{"formula": "Ni₃CuAl₄", "sg": "Im3̄m", "case": "Zn replacing Al (Zn_Al), 1 out of 16", "xc": "r2SCAN", "substitution energy [eV]": 0.71}
{"formula": "(100)-oriented Cs₄RuO₄ surface", "sg": "I4/m", "case": "17.0 Å slab", "xc": "PBEsol", "remark": "not the ground state", "net moment [μB per atom]": 0.22}
{"formula": "Ti₂IrGe₂", "sg": "C2/m", "case": "Sb replacing Ge (Sb_Ge) (4-fold site), 1 out of 12", "xc": "optB88-vdW", "remark": "doubtful: it includes the strain energy of another functional's geometry", "substitution energy [eV]": 1.30}
{"formula": "Ca₂Sn₂AsP", "case": "(110) thin film, ~12 Å thick, outermost Ca replaced by Y", "xc": "PBEsol", "calculated band gap [eV]": 0.00}
{"formula": "Ba₃Y₂O₆", "sg": "I4/mmm", "xc": "HSE06", "calculated smallest direct gap [eV]": 4.008}
{"formula": "Hg₂ZnTe₃", "sg": "I4̄m2", "xc": "PBEsol", "energy of formation [eV per atom]": -0.22}
{"formula": "(010)-oriented ScRh₆Ga₅ surface", "sg": "Cmmm", "case": "6.4 Å slab", "xc": "HSE06", "density of states within about 0.2 eV of the Fermi level [states/eV per atom]": 0.401}
{"formula": "(101)-oriented Mg₄Pt₅Al surface", "sg": "P4/mmm", "case": "8.6 Å slab", "xc": "r2SCAN+SOC", "density of states within about 0.2 eV of the Fermi level [states/eV per atom]": 0.292}
{"formula": "Ba₂GeBi₂", "sg": "C2/m", "xc": "HSE06", "remark": "doubtful: it includes the strain energy of another functional's geometry", "energy of formation [eV per atom]": -0.76}
{"formula": "La₆BiO₁₂", "sg": "R3̄", "xc": "r2SCAN", "density of states within about 0.4 eV of the Fermi level [states/eV per atom]": 0.861}
{"formula": "Sc6SiSe5", "sg": "C2/m", "case": "(010) surface, 11.5 Å film", "xc": "LDA", "work function [eV]": 3.17}
{"formula": "CdPSe₂S", "sg": "C2/m", "case": "two-dimensional structure, 2 monolayers", "xc": "LDA", "hole mass (harmonic mean over directions) [m_e]": 0.541}
{"formula": "(001)-oriented Hf₂TaNbGe₂ surface", "sg": "Immm", "case": "14.7 Å slab", "xc": "PBEsol", "surface energy [J/m²]": 1.97}
{"formula": "CaSb₂F₁₂", "sg": "P1̄", "xc": "PET-MAD-S 1.6+D3(BJ) (machine-learned potential)", "volume [Å³ per atom]": 14.3}
{"formula": "(001)-oriented YFeAl₄ surface", "sg": "Pmma", "case": "20.0 Å slab", "xc": "r2SCAN", "work function [eV]": 3.63}
{"formula": "3R-silver indium oxide", "case": "Ir replacing In (Ir_In), 1 out of 7", "xc": "r2SCAN", "substitution energy [eV]": 2.92}